Simulation summary

Ru(0001)-p(2×2)-O (θ = 1/4, hcp sites), surface Ru atom (bonded to 9 Ru, and to O of the adsorbate; 1.2 Å below the adsorbate-free surface's top heavy atom) beside the adsorbed product of the step MoO2Cl2 → MoO2Cl* + Cl*, coverage 0.99 per nm² by r²SCAN ΔSCF on r²SCAN+rVV10 geometries (remark: its lab check passed, but had no case like this; the product may have lower forms) → E_B(Ru 3d5/2) (E_F = 0, calibrated to one experimental line) 279.94 eV, ΔBE(Ru 3d5/2) vs. the substrate peak -0.05 eV, initial-state contribution to the Ru 3d5/2 core-level shift relative to the substrate peak -0.04 eV, Ru 3d5/2 core-level shift from the substrate line (final-state part only) -0.01 eV